Computed values

a film of orthorhombic AuSn$_{4}$ (010) on tetragonal BaZrN$_{2}$ (001) was studied in r²SCAN+rVV10 with HSE06 band edges (remark: this method failed a lab check: a barrier's change between two metals on one substrate), where its Φ$_{Bn}$ equals 1.63 eV and its Φ$_{Bp}$ equals 0.354 eV. Within r²SCAN with HSE06 band edges, GaSb (110) with a K overlayer (remark: this method failed a lab check: a barrier's change between two contacts on one III–V crystal; this method failed a lab check: a barrier's change between two nitrides or other such compounds on Si or Ge) is found to have a Φ$_{Bn}$ of 0.0468 eV and a Φ$_{Bp}$ of 0.491 eV.